DFT results

We ran ωB97X-D3(BJ) on the transition state of the gas-phase silylation Hf(N(CH3)2)3Cp + Si2H6 → Hf(N(CH3)2)2(SiH3)Cp + SiH3N(CH3)2 (singlet path) and found that its Hf-N distance (breaking bond) is 2.38 Å, its Hf-N Mayer bond order (breaking bond) is 0.37, its Si-Si distance (breaking bond) is 2.56 Å, its Si-Si Mayer bond order (breaking bond) is 0.63, its Hf-Si distance (forming bond) is 2.95 Å and its Hf-Si Mayer bond order (forming bond) is 0.44.
We ran rev-vdW-DF2 on CH3 adsorbed on Ru(10-15) precovered with 0.6 cymene per nm² (1.69 nm² cell, cymene: p-cymene) (remark: the search may have missed a lower arrangement of the layer) and found that its net Bader charge on the adsorbate is -0.31 e, its work function change on adsorption is 0.00 eV and its highest harmonic wavenumber of the adsorbate is 3001 cm-1.
We ran r2SCAN meta-GGA on an O atom (bonded to 3 In and 1 Zn; 2.78 Å from the defect) at an O vacancy (charge +2; the missing O was bonded to 3 In and 1 Zn; nearest metals In at 2.3 Å, Zn at 2.4 Å, In at 2.7 Å, In at 2.8 Å and In at 3.0 Å) in non-crystalline In-Zn oxide of metal composition In:Zn = 2:1 (remark: such values missed their lab check; a learned potential made the glass; includes a lasting rearrangement of the glass) and found that its quadrupole coupling C_Q of ¹⁷O is 0.70 MHz and its field-gradient asymmetry η is 0.84.
When the band of the Si-N stretch of NH2 bonded to Si (4 modes per cell) on NH$_{2}$/H-terminated Si(100)-(2×1) (one of each per dimer, all NH$_{2}$ on the same side of the dimer row) (computational cell 1.2 nm² in area) is calculated with r2SCAN+rVV10, the harmonic wavenumber of the band's lowest mode is 794 cm-1 and the harmonic wavenumber of the band's highest mode is 816 cm-1.
We ran r2SCAN + T-matrix and Boltzmann transport on Pb on Ga's site in ZnInGaO4 (R3m) (ordered model, charge +1, no free-carrier scattering, 1e20 defects/cm³, averaged over directions) (remark: this method missed its lab check on dopants that give free carriers; the real, disordered material conducts heat much less well) and found that its lattice thermal conductivity at 300 K (with only the defect's mass change) is 19.9 W/(m K).
We ran r2SCAN meta-GGA on AlSb (F-43m) with Zn on 1.56% of the Al sites (2.7×10²⁰ cm⁻³) (periodic array of neutral dopants, at the undoped r2SCAN+rVV10 lattice, no spin-orbit coupling) (remark: not checked against measurements) and found that its Fermi level below the valence band edge (undoped host with as many holes in rigid bands) is 0.110 eV and its density of states at the Fermi level (undoped host with as many holes in rigid bands) is 3.7e+21 per eV per cm³.
We ran HSE06 hybrid DFT on oxygen vacancy (V_O) close to the interface between amorphous HfO$_{2}$ and amorphous SiO$_{2}$ (in the amorphous SiO$_{2}$, 0.8 Å away from interface 1) (remark: one site in one model; one charge is only metastable; a lower state of another sort isn't counted; this method missed its lab check) and found that its transition level above valence band of amorphous HfO2 (0/-2) is 5.71 eV.
When a free-standing (111) film of 5 cation layers cut from monoclinic (P21/c) HfO2 (with 3 HCl taken up on each face per 49 Å² cell) is calculated with r2SCAN+rVV10 (remark: not checked against measurements), the mean bond length of OH bound to 2 cations (at the surface) is 2.10 Å, the mean Bader charge of OH bound to 2 cations (at the surface) is -0.67 e, the mean bond length of OH bound to 3 cations (at the surface) is 2.19 Å and the mean Bader charge of OH bound to 3 cations (at the surface) is -0.66 e.
We ran r2SCAN meta-GGA on a Zn atom (bonded to 4 O and 1 H; to 4 O without the defect; 1.87 Å from the defect) at an O vacancy holding one H (charge +1; as H on metal; the missing O was bonded to 2 Ga and 1 Zn; nearest metals Ga at 1.8 Å, Zn at 1.9 Å, Ga at 2.8 Å, Ga at 3.2 Å and In at 3.5 Å) in In-Ga-Zn oxide (amorphous, 10:1:1 metal atomic ratio) (remark: such values missed their lab check; a learned potential made the glass) and found that its quadrupole coupling C_Q of ⁶⁷Zn is -15.6 MHz and its field-gradient asymmetry η is 0.68.
We ran r2SCAN on r2SCAN+rVV10 geometries on one triplet O2 molecule in GeS$_{2}$ in non-crystalline form (lowest-energy interstitial site of one cell, centre 3.28 Å from the nearest pristine host atom, shortest contact with the host O···Ge 3.02 Å) (remark: not checked against measurements; a learned potential made the glass; the search can miss sites where the gas takes an electron or reacts) and found that its solution energy (from the free gas, negative if bound) is -0.05 eV.
We ran transition-state theory with Eckart tunneling on ωB97M-V//ωB97X-D3(BJ) on the vapor-phase conversion of SiH(OCH$_{3}$)$_{3}$ and SiH$_{4}$ into SiH$_{2}$(OCH$_{3}$)$_{2}$ and SiH$_{3}$OCH$_{3}$ by exchange of ligands (remark: not checked against measurements; part of the path wasn't followed, so the barrier may be higher) and found that its log10 of the rate constant in cm³ molecule⁻¹ s⁻¹ (100 °C, high-pressure limit) is -29.7, its log10 of the rate constant in cm³ molecule⁻¹ s⁻¹ (200 °C, high-pressure limit) is -26.4, its log10 of the rate constant in cm³ molecule⁻¹ s⁻¹ (300 °C, high-pressure limit) is -24.2 and its log10 of the rate constant in cm³ molecule⁻¹ s⁻¹ (400 °C, high-pressure limit) is -22.6.
When a C atom (bonded to H, 2 C and Mg, and to Mo of the surface; one of 2 alike) of intact adsorbed MgCp2 on bare Mo(110) (coverage 0.89 per nm²) is calculated with r2SCAN+rVV10 (remark: partly dissociated, with a bond stretched by over 18%), the bond length C-H is 1.10 Å, the bond length C-C is 1.49 Å, the bond length C-Mg is 2.44 Å, the bond length C-Mo (to the surface) is 2.18 Å and the height above the adsorbate-free surface's top heavy atom is 2.4 Å.
We ran HISS on an O vacancy holding one H in amorphous Ga-Sn oxide (Ga:Sn = 1:1) (remark: a learned potential made the glass; not checked against measurements) and found that its standard deviation over sites of the reaction energy per H of filling the vacancy from H2 gas (charge 0 when empty and +1 when filled, Fermi level at the conduction band minimum) is 0.61 eV and its standard deviation over sites of the reaction energy per H of filling the vacancy from H2 gas (charge +2 when empty and +1 when filled, Fermi level at the conduction band minimum) is 0.71 eV.
We ran r2SCAN on HSE06 geometries on the (Mg$_\text{Al}$ + Mg$_\text{Al}$) complex in wurtzite AlN (charge +1, spin 3/2, about C1 symmetry, nucleus: N with 3 Al at 1.90 to 1.93 Å and 1 Mg at 2.12 Å, 3.27 Å from the atom with the most spin) and found that its quadrupole coupling eQVzz/h of ¹⁴N is 4.00 MHz and its net spin on the atom (in its Voronoi cell) is 0.526 electrons.
When Ir(CH$_{2}$CHCHCH$_{2}$)* dissociation to Ir(CH$_{2}$CHCHCH)* + H* at the (100) surface of iridium is calculated with r2SCAN+rVV10//rev-vdW-DF2 (remark: this method puts whole depositions too far uphill), the reaction energy (each species adsorbed separately) is -0.20 eV.
When a Si dangling bond (backed by three Si, a centre of the Pb family) near the interface of HfO$_{2}$ over a SiO$_{2}$ interfacial layer on Si(110) (at a depth of 0.6 Å in Si, measured from interface 4 between its lower (110) face and SiO$_{2}$) is calculated with HSE06 hybrid DFT (remark: one site in one model; shallow levels aren't counted), the stable charge with the Fermi level at the VBM of Si is 1 e and the stable charge with the Fermi level at the CBM of Si is -1 e.